DFT results

[HSE06] MgSnN2 (space group Pna21), Al on Mg's site: (0/+) thermodynamic transition level above the valence band edge = 2.24 eV, (0/+) thermodynamic transition level below the conduction band edge = 0.03 eV
[r2SCAN+rVV10] CsSn2Cl5 (space group I4/mcm), neutral Va_Cs center, cesium-rich environment: E_f = 5.51 eV
[HSE06] YAl3Cl12 (10-10) (space group P3112), top layer 2 Cl, then 2 Al, 4 Cl, 2 Cl, Y (out of YCl2) and 4 Cl, from the bulk band edges: E_vac − E_CBM = 3.96 eV
[PBE0] monoclinic ZrO2 (space group P21/c), La on Zr's site next to Ta on Zr's site (remark: the host may rearrange around La_Zr–Ta_Zr(+2)): (+/2+) thermodynamic transition level above the valence band edge = 0.69 eV
[r2SCAN+rVV10] Ag0.65Cu0.35InTe2 (space group I-42d), statistically disordered mixed crystal: avg. NN spacing (Cu–Te) = 2.58 angstrom, avg. NN spacing (Ag–Te) = 2.77 angstrom
[r2SCAN] BaSrAg2 (001) (space group Amm2), top layer Sr, then Ag: work function = 2.37 eV
[r2SCAN+rVV10] Sc4SbTe4 (31-2) (space group C2/m), top layer Sc4SbTe4, then Sc4SbTe4: out-of-plane displacement of outer scandium atoms (positive away from the slab centre) = -0.20 angstrom, out-of-plane displacement of outer antimony atoms (positive away from the slab centre) = 0.16 angstrom
[r2SCAN] B2 HoAu (100), top layer Ho, then Au: work function = 3.47 eV
[r2SCAN] C40 TaSi2 (10-10), top layer Ta, then 2 Si: work function = 3.78 eV; vs lab value: TaSi2 (P6222): work function = 4.71 eV (298 K)
[r2SCAN+rVV10 with HSE06 band edges] MgCd4Se5 (space group I-4), Se_Cd center, at the chemical potential limit most favorable to the defect: formation energy with the Fermi level at midgap = 1.67 eV
[r2SCAN with HSE06 band edges] cubic spinel ZnGa2O4, F_O center, at the chemical potential limit most favorable to the defect: formation energy at the VBM for charge state +1 = -3.10 eV, formation energy at the VBM for charge state 0 = 1.27 eV
[r2SCAN+rVV10] CdZn3Se4 (100) (space group Amm2), top layer CdZnSe2, then Zn2Se2 and, on the other side, top layer Zn2Se2, then CdZnSe2: mean E_surf = 0.50 J/m², mean direction-averaged surface stress (tensile positive) = 0.4 N/m
[r2SCAN+rVV10] BaO (10-10) (space group P63/mmc), top layer BaO, then BaO, from the bulk band edges: E_vac − E_CBM = 0.71 eV; vs lab value: BaO (Fm-3m): electron affinity = 0.57 eV
[HSE06] low quartz (SiO2), S_O-C_O complex (remark: the host may rearrange around C_O–S_O(+2)): E_bind (isolated defects minus complex) for C_O[2+] + S_O[0] -> (C_O–S_O)[2+] = 2.12 eV
[r2SCAN with HSE06 band edges] Mg3V2O8 (space group R-3m), Tm_Mg center: photoluminescence linewidth at 300 K for recombination of a valence-band hole with the defect in charge state 0 = 0.46 eV
[r2SCAN+rVV10 with HSE06 band edges] MgCd3Te4 (space group P-43m), Va_Cd center (remark: further charges may be stable): no. of unpaired electrons for defect charge +2 = 0.00, no. of unpaired electrons for defect charge -1 = 1, no. of unpaired electrons for defect charge -2 = 0.00